DFT results

Compound & System & Theory & Remark & Smallest-magnitude principal value of the ¹⁷O hyperfine tensor [MHz] & ¹⁷O HFC principal value Aii (second largest in magnitude) [MHz] & Largest-magnitude principal value of the ¹⁷O hyperfine tensor [MHz] & Core contribution to the ¹⁷O Fermi contact term [MHz] \\
\hline
monoclinic HfO2 & Cu interstitial paired with a C dopant on an O site, charge 0, spin 1/2, on the O site with 4 Hf at a mean 2.20 Å, about C1 symmetry, nucleus: O with 3 Hf at 2.05 to 2.14 Å, 2.9 Å from the atom with the most spin & HSE06 & - & -4.57 & -4.67 & -16.8 & 3.15 \\
baddeleyite (ZrO2) & Bi dopant on a Zr site, charge 0, spin 1/2, about C1 symmetry, nucleus: O with 3 Zr at 2.13 to 2.26 Å and 1 Bi at 2.35 Å, 2.35 Å from the atom with the most spin & HSE06 & this charge is never the stable one & -17.5 & -17.6 & -47.0 & 7.83 \\
α-Al2O3 & Cr dopant on an Al site, charge +2, spin 1/2, about C1 symmetry, nucleus: O with 1 Cr at 1.78 Å and 3 Al at 1.92 to 2.16 Å, 1.78 Å from the atom with the most spin & HSE06 & - & 4.92 & -21.7 & 29.1 & -3.81 \\